{"formula": "trigonal HfTa₃C₂", "sg": "P-3m1", "xc": "DFT (r2SCAN)", "magnetic moment per atom [μ_B/atom]": 0.00}
{"formula": "orthorhombic LiLa₄NiO₈", "sg": "Cmmm", "xc": "r²SCAN+U", "magnetic moment per atom [μ_B/atom]": 0.00}
{"formula": "α-LiFeO2-type LiInO₂", "xc": "DFT (r2SCAN)", "magnetic moment per atom [μ_B/atom]": 0.00}
{"formula": "monoclinic RhSbAs", "sg": "P2₁/c", "xc": "r²SCANh", "magnetic moment per atom [μ_B/atom]": 0.00}
{"formula": "rhombohedral CaGeTe₂", "sg": "R-3m", "xc": "DFT (r2SCAN)", "magnetic moment per atom [μ_B/atom]": 0.00}
{"formula": "Hf3Fe2Si3", "sg": "Cmcm", "xc": "DFT (PBEsol)", "magnetic moment per atom [μ_B/atom]": 0.00}
{"formula": "IrSbS", "sg": "Pca21", "xc": "r²SCAN+rVV10", "magnetic moment per atom [μ_B/atom]": 0.00}
{"formula": "monoclinic Zn₂As₂O₇", "sg": "C2/c", "xc": "hybrid DFT (HSE06)", "magnetic moment per atom [μ_B/atom]": 0.00}